Calculated properties

With r²SCAN+rVV10, we obtain for ordered Hg₀.₂₅Cd₀.₇₅Se (Pmn2₁) a compression modulus of 54 GPa.

With r²SCAN+rVV10, we obtain for Cd3BeS4 (I-42m) a compression modulus of 71 GPa.

Calculations on Tb4CuS3 (Cmmm) with r2SCAN meta-GGA yield a compression modulus of 88 GPa.

With r2SCAN meta-GGA, we obtain for hafnium titanium phosphide (HfTiP) (Pnma) a compression modulus of 165 GPa.

With r²SCAN+rVV10, we obtain for Sc3AsTe3 (P21/m) a compression modulus of 51 GPa.

Experimentally, Co2GeO4 (Fd-3m) has a bulk modulus of 192 GPa. With r²SCAN+U, we obtain for spinel cobalt orthogermanate a compression modulus of 196 GPa.

Calculations on La₂SiO₄Se (Pbcm) with r2SCAN meta-GGA yield a compression modulus of 104 GPa.

Calculations on indium selenide (In₅Se) (C2/m) with r²SCAN+rVV10 yield a compression modulus of 37 GPa.

With r²SCAN+rVV10, we obtain for Li2CdSb (Fm-3m) a compression modulus of 41 GPa.

Calculations on beta-MoO3 (P21/c) with r²SCAN+U yield a compression modulus of 40 GPa.

With r²SCAN+rVV10, we obtain for Ag₂HgSnTeS₃ (Cm) a compression modulus of 46 GPa.

Calculations on Sc₂MgHf intermetallic (P4/mmm) with r²SCAN+rVV10 yield a compression modulus of 64 GPa.

Calculations on Fe₁₄CoAl intermetallic (R3m) with r2SCAN meta-GGA yield a compression modulus of 174 GPa.

With r²SCAN+D4, we obtain for ScSbS₃ (P2₁/m) a compression modulus of 34 GPa.

Calculations on MgHgSi₂P₄ (I4̄) with r2SCAN meta-GGA yield a compression modulus of 82 GPa.

Calculations on CaGdAl₄ intermetallic (F4̄3m) with r2SCAN meta-GGA yield a compression modulus of 71 GPa.